DFT results

compound & space group & experiment & theory & remark & result \\
\hline
TaCoCu4 & F-43m & - & DFT (r2SCAN) & doubtful: a missing or small moment may come from starting with too little spin, or none & density 11.23 g/cm³; mean distance to the nearest neighbour 2.474 Å; lattice constant a 6.635 Å; mean distance from the Co site to its 16 nearest neighbours 2.780 Å \\
Ag2Cu2Ni & Cm & - & DFT (r2SCAN) & - & density 9.842 g/cm³; mean distance to the nearest neighbour 2.583 Å; lattice constant a 8.375 Å; lattice constant b 3.798 Å; lattice constant c 5.871 Å; β of the conventional cell 133.5 ° \\
CoGe2Ir & Pmc2_1 & - & DFT (r2SCAN) & - & density 11.75 g/cm³; mean distance to the nearest neighbour 2.371 Å; lattice constant a 3.178 Å; lattice constant b 6.323 Å; lattice constant c 5.578 Å; mean distance from the Co site to its 6 nearest neighbours 2.389 Å \\
HgNi4Sb & C2/m & - & DFT (r2SCAN) & - & density 11.31 g/cm³; mean distance to the nearest neighbour 2.602 Å; lattice constant a 4.567 Å; lattice constant b 7.868 Å; lattice constant c 4.555 Å; β of the conventional cell 90.04 ° \\
Be4O3Te & Amm2 & - & DFT (r2SCAN) & - & density 4.193 g/cm³; mean distance to the nearest neighbour 1.743 Å; lattice constant a 3.166 Å; lattice constant b 6.619 Å; lattice constant c 8.000 Å; mean distance from O to its 4 nearest neighbours 1.775 Å \\
GaIn2N4Sc & Cm & - & DFT (r2SCAN) & - & density 7.160 g/cm³; mean distance to the nearest neighbour 2.207 Å; lattice constant a 10.57 Å; lattice constant b 3.211 Å; lattice constant c 5.552 Å; β of the conventional cell 99.83 ° \\
Al4AsGaP4 & Imm2 & - & DFT (r2SCAN) & - & density 2.985 g/cm³; mean distance to the nearest neighbour 2.381 Å; lattice constant a 3.899 Å; lattice constant b 3.899 Å; lattice constant c 27.56 Å; mean distance from the Al site to its 4 nearest neighbours 2.390 Å \\
Au4ScY3 & P4/mmm & - & DFT (r2SCAN) & - & density 10.33 g/cm³; mean distance to the nearest neighbour 3.035 Å; lattice constant a 3.532 Å; lattice constant c 14.17 Å; mean distance from the Au site to its 14 nearest neighbours 3.266 Å \\
CN5Y4Zr2 & C2/m & - & DFT (r2SCAN) & - & density 6.162 g/cm³; mean distance to the nearest neighbour 2.347 Å; lattice constant a 17.80 Å; lattice constant b 3.390 Å; lattice constant c 5.866 Å; β of the conventional cell 109.2 ° \\
Ge3S5Se & P3m1 & - & r2SCAN+D3(BJ) & - & density 4.170 g/cm³; mean distance to the nearest neighbour 2.423 Å; lattice constant a 3.439 Å; lattice constant c 17.77 Å; mean distance from the Ge site to its 6 nearest neighbours 2.428 Å \\
AlNi3SrZn & P2/m & - & DFT (r2SCAN) & - & density 6.283 g/cm³; mean distance to the nearest neighbour 2.559 Å; lattice constant a 5.101 Å; lattice constant b 3.934 Å; lattice constant c 5.324 Å; β of the conventional cell 118.3 ° \\
AgSe2Y & P3m1 & AgSe2Y (orthorhombic, AgErSe2 type, P212121): density 5.79 g/cm³ (X-ray density) & DFT (r2SCAN) & - & density 5.579 g/cm³; mean distance to the nearest neighbour 2.679 Å; lattice constant a 4.195 Å; lattice constant c 6.927 Å; mean distance from Se to its 4 nearest neighbours 2.769 Å \\
Ag2PbSe2 & P-3m1 & - & DFT (r2SCAN) & - & density 7.830 g/cm³; mean distance to the nearest neighbour 2.809 Å; lattice constant a 4.401 Å; lattice constant c 7.345 Å; mean distance from the Pb site to its 6 nearest neighbours 3.085 Å \\
Sr3ZnO4 & I-42m & - & DFT (r2SCAN) & - & density 4.901 g/cm³; mean distance to the nearest neighbour 2.174 Å; lattice constant a 5.989 Å; lattice constant c 7.409 Å; mean distance from the Sr site to its 4 nearest neighbours 2.428 Å \\
C4Si3Zr & P-4m2 & - & hybrid DFT (HSE06) & - & density 3.977 g/cm³; mean distance to the nearest neighbour 1.935 Å; lattice constant a 3.185 Å; lattice constant c 9.198 Å; mean distance from the Zr site to its 4 nearest neighbours 2.139 Å \\
As2B3In2Sb3 & R3m & - & DFT (r2SCAN) & - & density 5.881 g/cm³; mean distance to the nearest neighbour 2.347 Å; lattice constant a 3.612 Å; lattice constant c 58.25 Å; mean distance from the B site to its 4 nearest neighbours 2.214 Å \\
Bi2O5Zr & Cmc2_1 & - & DFT-PBEsol & - & density 7.570 g/cm³; mean distance to the nearest neighbour 2.056 Å; lattice constant a 16.55 Å; lattice constant b 5.627 Å; lattice constant c 5.551 Å; mean distance from the Zr site to its 4 nearest neighbours 1.965 Å \\
Ag3AlB8 & P6/mmm & - & DFT (r2SCAN) & - & density 6.012 g/cm³; mean distance to the nearest neighbour 2.025 Å; lattice constant a 3.018 Å; lattice constant c 15.31 Å; mean distance from the Ag site to its 12 nearest neighbours 2.683 Å \\
AlGa3Se4Te2 & Cm & - & hybrid DFT (HSE06) & - & density 4.767 g/cm³; mean distance to the nearest neighbour 2.420 Å; lattice constant a 13.09 Å; lattice constant b 4.013 Å; lattice constant c 11.77 Å; β of the conventional cell 114.5 ° \\
AgAu5Cd2 & I4/mmm & - & DFT (r2SCAN) & - & density 15.19 g/cm³; mean distance to the nearest neighbour 2.935 Å; lattice constant a 5.909 Å; lattice constant c 8.248 Å; mean distance from the Cd site to its 12 nearest neighbours 2.942 Å \\
BaPtSi2Sn & I4mm & - & DFT (r2SCAN) & - & density 7.566 g/cm³; mean distance to the nearest neighbour 2.725 Å; lattice constant a 4.600 Å; lattice constant c 10.52 Å; mean distance from Sn to its nearest neighbour 2.785 Å; mean distance from Si to its nearest neighbour 2.470 Å \\
YAu2Ge2 & I4/mmm & - & DFT (r2SCAN) & - & density 10.55 g/cm³; mean distance to the nearest neighbour 2.655 Å; lattice constant a 4.332 Å; lattice constant c 10.53 Å; mean distance from the Au site to its 4 nearest neighbours 2.599 Å \\
PtAl4 & R-3m & - & DFT (r2SCAN) & - & density 6.434 g/cm³; mean distance to the nearest neighbour 2.684 Å; lattice constant a 2.899 Å; lattice constant c 32.23 Å; mean distance from the Pt site to its 6 nearest neighbours 2.608 Å \\
C2In2V3Zr & P3m1 & - & DFT (r2SCAN) & - & density 7.124 g/cm³; mean distance to the nearest neighbour 2.294 Å; lattice constant a 3.104 Å; lattice constant c 13.91 Å; mean distance from the Zr site to its 3 nearest neighbours 2.279 Å \\
Bi2Se2SnTe2 & R3m & - & rVV10 & - & density 6.894 g/cm³; mean distance to the nearest neighbour 3.010 Å; lattice constant a 4.377 Å; lattice constant c 41.36 Å; mean distance from the Bi site to its first shell of neighbours 3.052 Å \\
AuHfMg2 & F-43m & - & DFT (r2SCAN) & - & density 9.235 g/cm³; mean distance to the nearest neighbour 2.915 Å; lattice constant a 6.731 Å; mean distance from the Mg site to its 8 nearest neighbours 2.915 Å \\
Mg5ZnS2Te4 & P3m1 & - & DFT (r2SCAN) & - & density 3.632 g/cm³; mean distance to the nearest neighbour 2.587 Å; lattice constant a 4.333 Å; lattice constant c 21.41 Å; mean distance from the Mg site to its 4 nearest neighbours 2.684 Å \\
CsK2BiF6 & R3 & - & DFT (r2SCAN) & - & density 4.174 g/cm³; mean distance to the nearest neighbour 2.413 Å; lattice constant a 6.628 Å; lattice constant c 16.75 Å; mean distance from K to its 6 nearest neighbours 2.667 Å \\
BaSr2Zn & I4/mmm & - & DFT (r2SCAN) & - & density 3.546 g/cm³; mean distance to the nearest neighbour 3.604 Å; lattice constant a 5.777 Å; lattice constant c 21.21 Å; mean distance from Sr to its 12 nearest neighbours 4.144 Å; mean distance from Ba to its 12 nearest neighbours 3.945 Å \\
RbNa2BN2 & I4/mmm & - & hybrid DFT (HSE06) & - & density 2.968 g/cm³; mean distance to the nearest neighbour 2.008 Å; lattice constant a 4.341 Å; lattice constant c 10.11 Å; mean distance from the Rb site to its 20 nearest neighbours 3.287 Å \\
Na2AlF5 & P4/mmm & - & hybrid DFT (HSE06) & - & density 2.564 g/cm³; mean distance to the nearest neighbour 2.001 Å; lattice constant a 5.513 Å; lattice constant c 3.579 Å; mean distance from the Na site to its 10 nearest neighbours 2.672 Å \\
AuI2Rb & P6_3/mmc & - & DFT (r2SCAN) & - & density 3.629 g/cm³; mean distance to the nearest neighbour 2.850 Å; lattice constant a 5.913 Å; lattice constant c 16.21 Å; mean distance from the Rb site to its 6 nearest neighbours 3.727 Å \\